{"formula": "AsGa2N", "sg": "No. 160", "xc": "DFT-PBE", "N(E) within ~0.2 eV of E_F [states/eV per atom]": 0.174}